DFT results

## self-trapped holes (a peroxide at charge +2) in amorphous In-Ga oxide (In:Ga = 1:5), E_F = E_CBM, with the perfect film as reference
hybrid DFT (HSE06) results
remark: a learned potential made the glass; not checked against measurements, and a related check on crystals missed
standard deviation over sites at the top of the valence band of the formation energy (charge +2): 0.31 eV